First-principles data

Q: What does BEEF-vdW on rev-vdW-DF2 geometries give for an ordered monolayer of the thiol C4H10S (R-SH → RS* + ½ H2, R = butyl) on bare Pt(111) (5 molecules per nm², 1 per cell) (remark: not checked against measurements)?
A: The monolayer formation energy per molecule from the uncoated substrate and the vapor (negative values favorable) is -1.21 eV and the work function Φ of the uncoated substrate is 5.92 eV.

Task: estimate the r2SCAN+rVV10//rev-vdW-DF2 result for ScF3 (space group R-3c) (remark: has imaginary modes; on a k-mesh that can miss the band edges).
Answer: theoretical Eg 7.13 eV

Q: What does r2SCAN+rVV10 give for SiHMe3 adsorbed on Ge(100)-(2×1), with one H on each dimer atom (coverage 0.78 per nm², intact)?
A: The closest-contact distance between adsorbate Si and surface H atoms not bonded to each other is 3.09 Å.

Q: What does r²SCAN give for a Ga atom (bonded to 4 O; 3.93 Å from the defect) at interstitial H (charge -1; as a hydroxyl; nearest metals Ga at 2.4 Å, Zn at 2.7 Å, In at 2.7 Å, Ga at 2.9 Å and Ga at 3.0 Å) in InGaZnO4 in the amorphous phase (remark: not checked against measurements; a learned potential made the glass; metals trap two of the electrons, and in HSE06 such forms are almost never as stable as charge +1; includes a lasting rearrangement of the glass; without the cell's charged background, about 0.2 eV higher per unit of positive charge; with the core hole its sign may differ)?
A: The Ga 1s binding energy shift in the initial-state approximation, relative to the Ga mean in the pristine film is 0.32 eV and the initial-state Ga 1s core-level binding energy shift relative to the same atom in the defect-free structure is 0.00 eV.

Q: What does rev-vdW-DF2 give for RuCp adsorbed on Ru/Si-terminated CsCl-type RuSi(110) (remark: this method missed its lab check)?
A: The E_form (ref. Ru(s), CH4(g), H2(g)) is 5.36 eV.

Q: What does r2SCAN+rVV10 give for the reaction La-O + H2O → La-OH + H-O of one molecule with one La-O bond in La2Si2O7 glass (lowest value found among bonds of this type) (remark: this method missed its lab check on reaction energies; a learned potential made the glass; the search is unsure in glasses with a metal; the attacked bond doesn't fully break)?
A: The ΔrE relative to the infinitely separated molecule and glass, negative if exoergic is -1.95 eV.

Q: What does PW6B95-D3(BJ)//ωB97X-D3(BJ) give for the bimolecular gas-phase exchange WCl5 + SiH2I2 → WCl4I + SiH2ClI (remark: not checked against measurements; strong spin-orbit coupling is left out)?
A: The ΔHr(T = 298 K) is -19.8 kJ mol⁻¹.

Task: estimate the B2GP-PLYP-D3(BJ)//ωB97X-D3(BJ) result for dissociative ionization of gas-phase CH2ClBr by electron impact to give CH2Cl⁺ + Br + 2e⁻ (remark: this method's mean absolute error is over its lab check's limit).
Answer: minimum energy thermochemically required for the reaction at 0 K 11.35 eV

Q: What does harmonic transition-state theory on RPBE//rev-vdW-DF2 give for the step in which adsorbed CH2CHC(C)O and adsorbed O react to give adsorbed CHCHC(C)O and adsorbed OH on Ru(10-15)?
A: The log10 of the site-normalized forward rate constant in s⁻¹ at unit coverages, 200 °C is -7.1, the log10 of the site-normalized forward rate constant in s⁻¹ at unit coverages, 300 °C is -3.6, the log10 of the site-normalized forward rate constant in s⁻¹ at unit coverages, 400 °C is -1.2 and the common logarithm of the rate constant of the back reaction in s⁻¹ per site, at 300 °C and unit coverages is 1.5.

Task: estimate the binary-encounter-Bethe (BEB) theory on Hartree-Fock orbitals with an ωB97M-V threshold result for gaseous ZnMe(nBu) (name: butyl(methyl)zinc) (remark: not checked against measurements).
Answer: ionization rate constant Kiz for Maxwellian electrons at Te = 2 eV 3.9e-16 m³/s, ionization rate constant Kiz for Maxwellian electrons at Te = 3 eV 3.2e-15 m³/s, ionization rate constant Kiz for Maxwellian electrons at Te = 5 eV 2.1e-14 m³/s and ionization rate constant Kiz for Maxwellian electrons at Te = 10 eV 1.1e-13 m³/s

Q: What does LAK on r2SCAN geometries give for an O atom (bonded to 1 In and 2 Ga at 1.80 to 2.10 Å) in amorphous In-Ga-Zn oxide (In:Ga:Zn = 2:2:1) (defect-free, quenched sample 1) (remark: such values missed their lab check; a learned potential made the glass)?
A: The ¹⁷O quadrupolar coupling constant C_Q is 4.77 MHz.

Q: What does ωB97M-V//PBE0-D3(BJ) give for the gas-phase reaction BH2(SiH3) → BH2 + SiH3 (remark: not checked against measurements)?
A: The ΔH_diss(298 K) of the bond is 366.3 kJ mol⁻¹, the Gibbs free energy of reaction at 298 K and 1 bar is 325 kJ mol⁻¹, the Gibbs free energy of reaction at 500 K and 1 bar is 296 kJ mol⁻¹ and the Gibbs free energy of reaction at 700 K and 1 bar is 267 kJ mol⁻¹.

Task: estimate the ωB97M-V//ωB97X-D3(BJ) result for the gas-phase dissociation SnF(dmamp)⁺ → Sn(dmamp) + F⁺ (dmamp: 1-dimethylamino-2-methyl-2-propoxo) (remark: not checked against measurements).
Answer: ΔE_diss(0 K) 14.67 eV

Q: What does r2SCAN+rVV10 give for oxygen-deficient antipolar Pbca ZrO2 with cation fractions of 6.25% Gd and 6.25% Sc compensated by vacancies at 3.12% of the oxygen positions (σ = 0, single SQS configuration, Zr28Gd2Sc2O62)?
A: The effective coordination number (ECN) of Gd is 6.9, the mean interatomic distance from Gd to its bonded neighbors is 2.323 Å, the effective coordination number (ECN) of Zr is 6.6, the mean interatomic distance from Zr to its bonded neighbors is 2.142 Å, the effective coordination number (ECN) of Sc is 6.3 and the mean interatomic distance from Sc to its bonded neighbors is 2.142 Å.

Q: What does transition-state theory with Eckart tunneling on ωB97M-V//ωB97X-D3(BJ) give for the gas-phase abstraction Ru(EtCp)(dmpd) + H → Ru(CH3C(CH2)CHC(CH2)CH2)(EtCp) + H2 (dmpd: 2,4-dimethylpentadienyl) (remark: not checked against measurements)?
A: The log10(k∞/k_coll) at 100 °C is -6.0, the log10(k∞/k_coll) at 200 °C is -5.3, the log10(k∞/k_coll) at 300 °C is -4.8 and the log10(k∞/k_coll) at 400 °C is -4.4.

Q: What does optB88-vdW//r2SCAN+rVV10 give for (dimethylamino)dimethyl(octyl)silane adsorbed on amorphous SiO2 with 4.1 OH per nm² (2.90 nm² cell) (remark: not checked against measurements; crowded by its periodic images; one patch of a glass that a learned potential made; the slab has a lower form)?
A: The energy of molecular adsorption, with negative values meaning bound is -1.67 eV.